First-principles data

Ge3Sb2O9 [P63/m]
functional: r2SCAN+rVV10
Ge–O nearest-neighbor distance: 1.73 angstrom
Sb–O nearest-neighbor distance: 2.00 angstrom

SrH4P2O6 [P-1]
functional: r2SCAN+rVV10
H–O nearest-neighbor distance: 0.99 angstrom
H–P nearest-neighbor distance: 1.40 angstrom
P–O nearest-neighbor distance: 1.50 angstrom
Sr–O nearest-neighbor distance: 2.49 angstrom